Calculated properties

| Formula | Space group | Functional | Remark | Formation energy per atom [eV/atom] |
|---|---|---|---|---|
| CH7P7Se4 | Pc | LDA | doubtful: it includes the strain energy of another functional's geometry | 0.15 |
| Mo₂TaS₆ | No. 12 | HSE06 | doubtful: it includes the strain energy of another functional's geometry | -0.90 |
| CaZrN₂ | No. 141 | RPA@r²SCAN | - | -1.55 |
| Ru2CuAl4 | R-3m | SevenNet-0 (machine-learned potential) | - | -0.52 |
| ordered Ga₀.₆Al₀.₄As₀.₈Sb₀.₂ | No. 8 | PET-OMat-S (machine-learned potential) | - | -0.33 |
| CdSn4Te5 | I4/mmm | LDA | doubtful: it includes the strain energy of another functional's geometry | -0.27 |
| NiGaPb₂O₆ | No. 146 | r²SCAN | - | -1.29 |
| SbSe₂ | No. 205 | r²SCAN+D3(BJ) | - | -0.01 |